DFT results

h-boron nitride [#194], vacancy–C defect pair (V_{N}–C_{B}), at the measured lattice, charge -1, spin 1/2, about C1 symmetry, nucleus: B with 3 N at 1.42 to 1.47 Å, 2.42 Å from the atom with the most spin by PBEsol on HSE06 geometries (remark: this charge is never the stable one) => isotropic component of the boron-11 hyperfine interaction -0.01 MHz, dipolar hyperfine coupling T of ¹¹B (A∥ = a_iso + 2T) 1.94 MHz, ¹¹B quadrupolar coupling constant CQ 3.41 MHz, Voronoi atomic spin population ρ 0.033 electrons